He trapped at a vacancy of C in Ti2AlC (space group P63/mmc, No. 194) was studied in r2SCAN meta-GGA (remark: not checked against measurements), where its log10 of the vacancy concentration per host atom required to trap 50% of the He at 100 °C equals -2.5, its log10 of the vacancy concentration per host atom required to trap 50% of the He at 400 °C equals -1.5 and its log10 of the vacancy concentration per host atom required to trap 50% of the He at 800 °C equals -1.1.